Calculations on silver magnesium tin sulfide (Ag2MgSnS4) (P-42m) with r2SCAN meta-GGA yield a cV(298 K) of 0.375 J/g·K.
Calculations on LiTaTeO6 (R3) with r2SCAN meta-GGA yield a cV(298 K) of 0.397 J/g·K.
Calculations on Ag3(SO4)F (P-43m) with r2SCAN meta-GGA yield a cV(298 K) of 0.398 J/g·K.
With r²SCAN+U+rVV10, we obtain for cesium titanium iodide (CsTiI3) (C2/c) a cV(298 K) of 0.218 J/g·K.
Calculations on NdCrS3 (Pnma) with r2SCAN meta-GGA yield a cV(298 K) of 0.385 J/g·K.
Calculations on SrBON (P2_1/c) with r2SCAN meta-GGA yield a cV(298 K) of 0.492 J/g·K.
With r2SCAN meta-GGA, we obtain for K3Ta3Si2O13 (P-62m) a cV(298 K) of 0.420 J/g·K.
Calculations on CdSO4·H2O (P2_1/c) with r2SCAN meta-GGA yield a cV(298 K) of 0.572 J/g·K.
With r²SCAN+rVV10, we obtain for ZnGa2Te3S (P1) a cV(298 K) of 0.267 J/g·K.
With r²SCAN+U, we obtain for calcium manganese tantalum oxide (Ca2MnTa2O8) (C2/c) a cV(298 K) of 0.402 J/g·K.
Calculations on Ba2Ni2ClF7 (P2_1/m) with r²SCAN+U yield a cV(298 K) of 0.475 J/g·K.
Calculations on MgGa2I8 (C2/m) with r²SCAN+rVV10 yield a cV(298 K) of 0.226 J/g·K.
Calculations on Ba3Te2O9 (R-3c) with r2SCAN meta-GGA yield a cV(298 K) of 0.340 J/g·K.
With r2SCAN meta-GGA, we obtain for magnesium scandium gallium oxide (MgScGaO4) (Imma) a cV(298 K) of 0.637 J/g·K.
With r²SCAN+U, we obtain for calcium magnesium cobalt fluoride (CaMgCoF6) (P-31c) a cV(298 K) of 0.799 J/g·K.
Calculations on Ca(SCN)2·4H2O (P3221) with r²SCAN+rVV10 yield a cV(298 K) of 1.23 J/g·K.
Calculations on zinc indium aluminum oxide (Zn3InAlO6) (R3m) with r2SCAN meta-GGA yield a cV(298 K) of 0.482 J/g·K.
With r2SCAN meta-GGA, we obtain for lanthanum aluminum oxide (La4Al2O9) (P2_1/c) a cV(298 K) of 0.388 J/g·K.
Calculations on sodium silver fluoride (NaAgF4) (I4/mcm) with r2SCAN meta-GGA yield a cV(298 K) of 0.619 J/g·K.
With r2SCAN meta-GGA, we obtain for CeNF (P4/nmm) a cV(298 K) of 0.365 J/g·K.
Calculations on magnesium zinc nickel fluoride (MgZnNiF6) (P-31c) with r²SCAN+U yield a cV(298 K) of 0.714 J/g·K.
Calculations on SrBi2O6 (P63/mcm) with r2SCAN meta-GGA yield a cV(298 K) of 0.298 J/g·K.
Calculations on CmHCl2 (R3m) with r²SCAN+rVV10 yield a cV(298 K) of 0.236 J/g·K.
Calculations on Ba2AgP (R-3m) with r²SCAN+rVV10 yield a cV(298 K) of 0.235 J/g·K.